Computed values

We ran HSE06 on AlRuZr(10-10) in P-62m, No. 189 (21.0 Å film) and found that its work function Φ is 3.86 eV.

When Ti substituting for Sc in thortveitite-type Sc2Ge2O7 in C2/m (1 in 6) is calculated with r²SCAN+D3(BJ)-ATM, the total magnetic moment per cell is 1 Bohr magnetons and the highest spin magnetic moment among all atomic sites is 0.697 Bohr magnetons.